Relaxed structures from a DFT study of a free-standing (010) film of 6 cation layers cut from antipolar orthorhombic (Pbca) ZrO2; indexed on a 10.1 × 5.3 × 5.1 Å cell, at +1.5% biaxial strain, bare

They can include metastable forms, forms that only their symmetry keeps from distorting, and reference structures, such as a clean host or a free molecule. Many lattices were held, and may come from another functional. Learned potentials proposed many of the starting structures, and made any amorphous part.

A film (48 O and 24 Zr atoms), relaxed in r2SCAN+rVV10:
72
Lattice="5.1616 0 0 0 10.2195 0 0 0 28.7" pbc="T T F"
O 2.69 2.664 7
O 5.099 4.952 6.987
O 5.048 7.773 6.999
O 2.642 10.063 6.987
Zr 3.887 3.826 8.032
Zr 3.852 8.936 8.032
Zr 1.829 1.271 8.117
Zr 0.748 6.381 8.117
O 0.216 2.567 8.895
O 2.405 5.086 8.912
O 2.361 7.677 8.895
O 0.172 10.196 8.912
O 2.816 0.019 9.557
O 2.767 2.552 9.594
O 4.923 5.129 9.558
O 4.972 7.662 9.594
Zr 4.256 1.273 10.437
Zr 1.28 3.822 10.427
Zr 3.483 6.382 10.437
Zr 1.297 8.932 10.427
O 0.802 0.531 11.397
O 4.8 3.052 11.447
O 1.775 5.641 11.397
O 2.938 8.162 11.447
O 3.385 0.569 12.19
O 2.193 3.082 12.154
O 4.354 5.679 12.19
O 0.384 8.192 12.154
Zr 3.871 3.839 13.147
Zr 3.867 8.949 13.147
Zr 1.636 1.294 13.163
Zr 0.941 6.403 13.162
O 0.153 0.012 14.142
O 0.204 2.587 14.098
O 2.424 5.121 14.142
O 2.373 7.697 14.099
O 2.734 0.012 14.558
O 2.785 2.587 14.602
O 5.005 5.121 14.558
O 4.954 7.697 14.602
Zr 4.217 1.293 15.538
Zr 3.522 6.403 15.538
Zr 1.291 3.839 15.553
Zr 1.287 8.949 15.553
O 0.804 0.568 16.51
O 4.774 3.082 16.546
O 1.773 5.678 16.51
O 2.964 8.192 16.546
O 3.383 0.531 17.303
O 2.22 3.052 17.253
O 4.356 5.64 17.303
O 0.357 8.161 17.253
Zr 1.675 1.272 18.263
Zr 3.861 3.821 18.274
Zr 0.903 6.382 18.263
Zr 3.878 8.931 18.273
O 0.236 0.019 19.143
O 0.186 2.552 19.106
O 2.342 5.128 19.142
O 2.391 7.662 19.106
O 2.797 2.566 19.805
O 4.986 5.085 19.789
O 4.942 7.676 19.805
O 2.753 10.195 19.789
Zr 4.41 1.27 20.583
Zr 3.329 6.38 20.583
Zr 1.306 3.825 20.668
Zr 1.271 8.935 20.668
O 0.11 2.663 21.701
O 2.519 4.95 21.713
O 2.466 7.771 21.701
O 0.06 10.06 21.713
